DFT results

Formula	Space group	Case	Theory	Remark	Result
Be1 Cd3 Hg1 S1 Te4	Pm, no. 6	-	r2SCAN+SOC	doubtful: it includes the strain energy of another functional's geometry	E_f -0.4 eV atom⁻¹
Co1 Ga4 La1 Rh2	R-3m, no. 166	-	hybrid DFT (HSE06)	-	average DOS within approximately ±0.4 eV of the Fermi level 0.320 states/eV per atom
Ag2 Ge3 Si1 Sn2 Te8	C2/m, no. 12	-	DFT (r2SCAN)	-	mass density 6.637 g/cc; average distance from each atom to its closest neighbor 2.948 Å; lattice constant a 14.62 Å; b 8.460 Å; unit-cell parameter c 8.490 Å; β angle of the conventional unit cell 125.0 deg
Cd7ZnSeTe7	R3m	neutral Cd vacancy (site 3 of 7), 48-atom cell, from the pure elements	SevenNet-l3i5 (machine-learned potential)	-	E_form 1.4 eV